Calculated properties

ordered Hf0.25Zr0.75O2 in P-1 by DFT (r2SCAN) => shear modulus 95 GPa, Young's modulus 244 GPa
V2S in P4/nmm by DFT (r2SCAN) => energy of formation -0.72 eV/atom